Calculated properties

layer of (001)-oriented m-HfO2 with an amorphous SiO2 underlayer, Hf atom (bonded to 8 O at 2.05 to 2.60 Å; 3.3 Å from the defect's centre; 1.4 Å into the monoclinic HfO2 from the interface) at an O vacancy with added N (charge +2; spin moment 1 μB; 0.3 Å into the amorphous SiO2 from the interface) in a stack | HSE06 ΔSCF (remark: atoms' shifts narrowly missed their lab check; one small model of the interface; the mean of any spin-split line; includes a wider rearrangement of the stack; atoms move off their sites; the frozen core made Hf's shifts 21% too large in test molecules) | core-level Hf 4f binding-energy shift (relative to the same atom without the defect) 0.80 eV
orthorhombic Hf0.5Zr0.5O2(100) on amorphous SiO2, Hf atom (bonded to 6 O at 1.98 to 2.41 Å and 2 F at 2.09 to 2.35 Å; bonded to the added F; 1.4 Å into the orthorhombic Hf0.5Zr0.5O2 from the interface) at an O vacancy with added 2 F (charge +2; 0.3 Å into the orthorhombic Hf0.5Zr0.5O2 from the interface) in a stack | r²SCAN ΔSCF on HSE06 geometries (remark: atoms' shifts narrowly missed their lab check; one small model of the interface; the alloy is an ordered stand-in; the defect has rebonded away from its first site; the frozen core made Hf's shifts 21% too large in test molecules) | core-level Hf 4f binding-energy shift (relative to the same atom without the defect) 1.42 eV
m-hafnia, complex of Ca at the Hf position and F at the O position, charge -1, on the O site with 3 Hf at 2.04 to 2.14 Å, atom: Hf with 6 O at 2.03 to 2.22 Å and 1 F at 2.09 Å, 2.1 Å from the defect | HSE06 ΔSCF on r²SCAN geometries (remark: such values missed their lab check, which had only other elements; the frozen core may make Hf's shifts 10 to 20% too large) | core-level Hf 4f binding-energy shift (relative to the perfect crystal) 0.13 eV
amorphous HfO2 layer between (001)-oriented TiN electrodes, Hf atom (bonded to 5 O at 2.02 to 2.21 Å, 1 H at 2.14 Å and 1 N at 2.42 Å; bonded to the added H; 2.5 Å into the amorphous HfO2 from the electrode's outer plane) at interstitial H (1.6 Å into the amorphous HfO2 from the electrode's outer plane) in a stack | LAK ΔSCF on r²SCAN geometries (remark: atoms' shifts narrowly missed their lab check; one small model of the interface; the stack has a lower, rebuilt form; includes a wider rearrangement of the stack; atoms move off their sites; without the defect, a final state screened by an electron from the metal, up to 1 eV under the poorly screened one; a final state screened by an electron from the metal, up to 1 eV under the poorly screened one; the frozen core made Hf's shifts 21% too large in test molecules) | core-level Hf 4f binding-energy shift (relative to the same atom without the defect) 0.86 eV